{"formula": "monoclinic gallium aluminum nitride Ga3AlN4", "sg": "#6", "case": "Pm-ordered, unlike-pair fraction 42%", "xc": "SevenNet-0 (machine-learned potential)", "energy difference ΔE with respect to the Pm arrangement having 38% dissimilar-atom pairs [meV/atom]": 0.041}